[r²SCAN] GaLaBa2S5 (P-1): bandgap (r2SCAN, SOC not included) = 2.64 eV
[r²SCAN] C10H6BrN3S (P-1): bandgap (r2SCAN, SOC not included) = 2.52 eV
[r²SCAN] SrCaI2Br2 (C2/m): bandgap (r2SCAN, SOC not included) = 4.29 eV
[r²SCAN] TcSr2NaH6 (Fm-3m): bandgap (r2SCAN, SOC not included) = 1.88 eV
[r²SCAN] ordered Cs0.5K1.5CdPb (Pm): bandgap (r2SCAN, SOC not included) = 0.23 eV
[r²SCAN] CuBaKBr4 (P21/m): bandgap (r2SCAN, SOC not included) = 2.89 eV
[r²SCAN] ordered In0.25Ga1.75O3 (P-1): bandgap (r2SCAN, SOC not included) = 2.79 eV
[r²SCAN] CuPO4 (C2/c): bandgap (r2SCAN, SOC not included) = 0.95 eV
[r²SCAN] SnLa2Se4 (C2/m): bandgap (r2SCAN, SOC not included) = 1.29 eV
[r²SCAN] C10H14F3NO3S (P21): bandgap (r2SCAN, SOC not included) = 2.95 eV
[r²SCAN] cesium lanthanum double tungstate (CsLaW2O8) (C2/c): bandgap (r2SCAN, SOC not included) = 4.21 eV
[r²SCAN] WCsO2F3 (Imma): bandgap (r2SCAN, SOC not included) = 4.58 eV
[r²SCAN] ordered Mg0.5Cd0.5Te (Pmn21): bandgap (r2SCAN, SOC not included) = 2.06 eV
[r²SCAN] Mg2PO4Cl (Pna21): bandgap (r2SCAN, SOC not included) = 6.03 eV
[r²SCAN] LiPbVO4 (P21/m): bandgap (r2SCAN, SOC not included) = 3.59 eV
[r²SCAN] Zn2GaV3O11 (P-1): bandgap (r2SCAN, SOC not included) = 2.88 eV